Computed values

compound; symmetry; system; theory; remark; result
MoCoRh5Pb; No. 47; -; HSEsol; -; electronic density of states near the Fermi level (within about 0.2 eV) 0.428 states/eV per atom
Lu2O2Te; No. 164; +1% biaxial strain in the (10-10) plane; PBEsol; -; wavenumber of the lowest-lying optical phonon at the Brillouin zone centre (negative if imaginary) 95.92 cm^-1
Mn3CdN; No. 221; -; MS2; not the ground state; "electronic density of states near the Fermi level (within about 0.2 eV) 0.403 states/eV per atom; degree of spin polarisation around E_F -56.32 %; largest local spin magnetic moment μ_spin 3.341 μ_B"
Sc3In2GaN6; No. 156; -; vdW-DF-C09; doubtful: it includes the strain energy of another functional's geometry; enthalpy of formation -1.20 eV atom⁻¹
Al5N3O3; No. 25; -; HSE06; doubtful; directional harmonic mean hole mass ⟨1/m_h*⟩⁻¹ 2.427 m_0
CaAu2Ag2; I4/mmm; -; WC; -; electronic density of states near the Fermi level (within about 0.2 eV) 0.355 states/eV per atom
LiAl2S3I; No. 8; -; RS-DDH; -; calculated electronic band gap 3.91 eV
BeCdSe2; No. 8; -0.75% biaxial strain in the (010) plane; r2SCAN; without LO-TO splitting; highest Γ-point phonon frequency 503 cm^-1